Calculated properties

[PET-MAD-S 1.6 (machine-learned potential)] trigonal CaSn2S3 (space group #164): elastic stiffness constant C44 = 45.03 GPa, Poisson's ratio (Hill) = 0.272, isotropic aggregate VP = 4.894 km/s, transverse sound velocity vt of the polycrystalline aggregate = 2.739 km/s, Debye temperature ΘD from the average sound velocity = 312.6 K
[MACE-MPA-0 (machine-learned potential)] tetragonal MnNiSi4 (space group #123): elastic stiffness constant C44 = 86.54 GPa, Poisson's ratio (Hill) = 0.291, isotropic aggregate VP = 7.430 km/s, transverse sound velocity vt of the polycrystalline aggregate = 4.033 km/s, Debye temperature ΘD from the average sound velocity = 569.5 K
[SevenNet-0 (machine-learned potential)] tetragonal PbNi2Sn2O7 (space group #139) (remark: not the ground state): elastic stiffness constant C44 = 49.10 GPa, Poisson's ratio (Hill) = 0.328, isotropic aggregate VP = 5.606 km/s, transverse sound velocity vt of the polycrystalline aggregate = 2.835 km/s, Debye temperature ΘD from the average sound velocity = 408.4 K
[PET-OMat-S (machine-learned potential)] CdInPTe (space group R3m): elastic stiffness constant C44 = 13.12 GPa, Poisson's ratio (Hill) = 0.321, isotropic aggregate VP = 3.582 km/s, transverse sound velocity vt of the polycrystalline aggregate = 1.841 km/s, Debye temperature ΘD from the average sound velocity = 195.5 K
[PET-OMAD-S+D3(BJ) (machine-learned potential)] rhombohedral ZnGeN2 (space group #166): elastic stiffness constant C44 = 65.10 GPa, Poisson's ratio (Hill) = 0.272, isotropic aggregate VP = 7.090 km/s, transverse sound velocity vt of the polycrystalline aggregate = 3.968 km/s, Debye temperature ΘD from the average sound velocity = 626.3 K
[PET-OMat-S (machine-learned potential)] tetragonal ScZrRh6 (space group #123): elastic stiffness constant C44 = 126.5 GPa, Poisson's ratio (Hill) = 0.297, isotropic aggregate VP = 5.657 km/s, transverse sound velocity vt of the polycrystalline aggregate = 3.041 km/s, Debye temperature ΘD from the average sound velocity = 407.5 K
[PET-OMAD-S (machine-learned potential)] tetragonal LuIn2Al (space group #123): elastic stiffness constant C44 = 39.45 GPa, Poisson's ratio (Hill) = 0.318, isotropic aggregate VP = 3.674 km/s, transverse sound velocity vt of the polycrystalline aggregate = 1.897 km/s, Debye temperature ΘD from the average sound velocity = 227.2 K
[PET-OMAD-S (machine-learned potential)] BaPdGeSi2 (space group I4mm): elastic stiffness constant C44 = 53.02 GPa, Poisson's ratio (Hill) = 0.272, isotropic aggregate VP = 4.689 km/s, transverse sound velocity vt of the polycrystalline aggregate = 2.625 km/s, Debye temperature ΘD from the average sound velocity = 320.6 K
[SevenNet-l3i5+D3(BJ) (machine-learned potential)] tetragonal BaCa3S4 (space group #123): elastic stiffness constant C44 = 22.05 GPa, Poisson's ratio (Hill) = 0.260, isotropic aggregate VP = 5.368 km/s, transverse sound velocity vt of the polycrystalline aggregate = 3.057 km/s, Debye temperature ΘD from the average sound velocity = 344.3 K
[PET-OMAD-S (machine-learned potential)] tetragonal MgZnO2 (space group #115): elastic stiffness constant C44 = 65.50 GPa, Poisson's ratio (Hill) = 0.353, isotropic aggregate VP = 6.596 km/s, transverse sound velocity vt of the polycrystalline aggregate = 3.147 km/s, Debye temperature ΘD from the average sound velocity = 462.0 K
[PET-OMAD-S (machine-learned potential)] tetragonal CaZr2Ir2 (space group #139): elastic stiffness constant C44 = 26.30 GPa, Poisson's ratio (Hill) = 0.371, isotropic aggregate VP = 4.287 km/s, transverse sound velocity vt of the polycrystalline aggregate = 1.939 km/s, Debye temperature ΘD from the average sound velocity = 232.7 K
[PET-MAD-S 1.6 (machine-learned potential)] hexagonal ZnTi5 (space group #187): elastic stiffness constant C44 = 17.60 GPa, Poisson's ratio (Hill) = 0.394, isotropic aggregate VP = 4.973 km/s, transverse sound velocity vt of the polycrystalline aggregate = 2.084 km/s, Debye temperature ΘD from the average sound velocity = 273.1 K
[SevenNet-l3i5 (machine-learned potential)] HfNb2C3 (space group P-3m1): elastic stiffness constant C44 = 190.9 GPa, Poisson's ratio (Hill) = 0.246, isotropic aggregate VP = 7.239 km/s, transverse sound velocity vt of the polycrystalline aggregate = 4.200 km/s, Debye temperature ΘD from the average sound velocity = 609.6 K
[LDA] rhombohedral SnSiSe3 (space group #148): elastic stiffness constant C44 = 24.94 GPa, maximum zone-centre phonon frequency ω_max of the modelled cell = 366.2 cm-1, Poisson's ratio (Hill) = 0.303, isotropic aggregate VP = 3.606 km/s, transverse sound velocity vt of the polycrystalline aggregate = 1.916 km/s, Debye temperature ΘD from the average sound velocity = 221.6 K
[PET-OMat-S (machine-learned potential)] hexagonal Ti6ZnAs2 (space group #189): elastic stiffness constant C44 = 80.51 GPa, Poisson's ratio (Hill) = 0.277, isotropic aggregate VP = 6.215 km/s, transverse sound velocity vt of the polycrystalline aggregate = 3.451 km/s, Debye temperature ΘD from the average sound velocity = 451.3 K
[EAM (force field)] tetragonal TiPt2Cu (space group #139): elastic stiffness constant C44 = 86.48 GPa, Poisson's ratio (Hill) = 0.370, isotropic aggregate VP = 4.446 km/s, transverse sound velocity vt of the polycrystalline aggregate = 2.016 km/s, Debye temperature ΘD from the average sound velocity = 278.2 K